First-principles data

formula	space group	method	remark	calculated band gap [eV]	measured
trigonal Pb₅As₄	P3̄m1	optB86b-vdW	-	0.00	-
rhombohedral Fe₂Al₂SiTe₂	R3̄m	r²SCAN	-	0.00	-
tetragonal calcium metatantalate (CaTa₂O₆)	P4₂/mnm	DD-r2SCANH with spin-orbit coupling	-	4.92	CaTa2O6 (phase not stated): band gap 4.0 eV
cubic CoIr₂S₄	Fd3̄m	HSE06	-	1.44	-
rhombohedral Mg₄Zr₁₂C₃N₁₃	R3̄m	r²SCAN	-	0.00	-
tetragonal K₂MgH₄	I4/mmm	HSE06	-	4.50	-
monoclinic ordered FeSe₁.₅S₀.₅	Pc	r2SCAN+rVV10	-	0.87	-
YScGaSbO7	Ima2	HSE06	-	4.57	-
Hf3Ni3Sb4	I-43d	HSE06	-	0.78	-
rhombohedral TmCuZnS₃	R3m	HSE06	4f levels left out	1.87	-
two-layer pseudowollastonite (CaSiO3)	C2/c	HSE06	-	6.55	-
tetragonal TlGa₅Te₈	I4̄m2	HSE06	-	1.17	-
orthorhombic La₂ZrS₅	Pnma	HSE06	-	1.86	-
tetragonal ZnBeS₂	I4̄2d	HSE06	-	4.14	-
orthorhombic PrFeOS₂	Pbcm	r²SCAN	4f levels left out	1.03	-
AgC2N3	P21/m	DD-r2SCANH with spin-orbit coupling	-	4.92	-
trigonal Li₂Ba₃Zr(PO₄)₄	P3	HSE06	-	5.25	-
orthorhombic MgGa₂GeN₄	Pmn2₁	r²SCAN	-	2.80	-
cubic AuGe₄P₃	P4̄3m	HSE06	-	0.00	-
Rb2Na2Sn2Sb2BrCl	P-3m1	HSE06+D3	-	1.71	-
monoclinic CuCdAlS₃	Cm	HSE06	-	1.93	-
orthorhombic WRuSi	Pnma	r²SCAN	-	0.00	-
GaSiSe	R-3m	HSE06	-	1.57	-
orthorhombic ZrNiGe	Pnma	HSE06	-	0.00	-